When the (001) surface of Li8NbO6 (P-1) is calculated with r2SCAN, the surface energy is 0.5 J/m².

We ran evGW0 from r²SCAN on ruthenium(VIII) oxide (RuO₄) (C2/c, no. 15) and found that its least direct gap by evGW0 is 5.36 eV.